Computed values

Within r2SCAN+rVV10//rev-vdW-DF2, the elementary step CH3C(O)2CHC(O)O* + * → CH3C(O)2CHCO* + O* on Rh(100) (remark: not checked against measurements) is found to have a ΔrE for separately adsorbed species of -0.20 eV. The reaction InMe3 → InMe2* + Me* (dissociative adsorption) on clean Pt(111) (1.07 nm² simulation cell) was studied in RPBE//r2SCAN+rVV10 (remark: not checked against measurements; its electronic state is in doubt), where its reaction energy with the separated reactants as the zero of energy, to the product equals -1.39 eV. Within RPBE//rev-vdW-DF2, the elementary step AlH(CH3)2* → AlH(CH3)* + CH3* on Al3Sc(111) (Al/Sc termination) precovered with 3.0 Cp per nm² (periodic surface cell of 2.03 square nanometres) (remark: this method puts whole depositions too far uphill; the surface itself rearranges; may include a further rebuilding of the surface) is found to have a ΔrE for separately adsorbed species of -0.07 eV. The ligand transfer F* + BCl3 → Cl* + BFCl2, which hands Cl to a top Mg atom (originally bonded to 5 F; already with 1 Cl in place of as many F) on (110) MgF2 surface (in-plane supercell area: 1.58 nm2) was studied in HSE06-D3(BJ)//r2SCAN+rVV10 (remark: not checked against measurements; a state may be metastable), where its net reaction energy including product desorption, relative to the separated reactants, for the lowest-energy surface form found equals -0.38 eV.